When YRuCu [Imma] (+2% biaxial strain in the (001) plane) is calculated with DFT (PBEsol) (remark: without LO-TO splitting), the highest zone-center phonon is 257 cm⁻¹.

When Sn₂Pb₃Se₂Te₃ [No. 160] is calculated with MACE-MPA-0 (machine-learned potential) (remark: without LO-TO splitting), the highest zone-center phonon is 152 cm⁻¹.

When Ta₃W₂Mo [No. 10] is calculated with r2SCAN meta-GGA (remark: without LO-TO splitting), the highest zone-center phonon is 225 cm⁻¹.

When TiCo₂In [No. 225] is calculated with DFT (PBEsol) (remark: without LO-TO splitting), the highest zone-center phonon is 235 cm⁻¹.